[vdW-DF-cx] beta′-CuZn, -3.6% biaxial strain in (110), no Poisson relaxation: average DOS within approximately ±0.2 eV of the Fermi level = 0.228 states/eV per atom, average vF = 13.35 10⁵ m/s, energy relative to the unstrained structure = 40.89 meV per atom, mean in-plane normal stress in the tension-positive convention = -16.04 GPa
[PBEsol] Fe3NiPt in P4mm, uniaxial strain ∥ [001]: +2.4% (remark: doubtful): average DOS within approximately ±0.2 eV of the Fermi level = 0.798 states/eV per atom, spin polarization P close to the Fermi level = -44.27 %, energy relative to the unstrained structure = 2.666 meV per atom
[LDA] SbNbAs2Cl2 in P3m1: average DOS within approximately ±0.2 eV of the Fermi level = 0.692 states/eV per atom
[WC] AuZn3 in Pm-3m: average DOS within approximately ±0.2 eV of the Fermi level = 0.247 states/eV per atom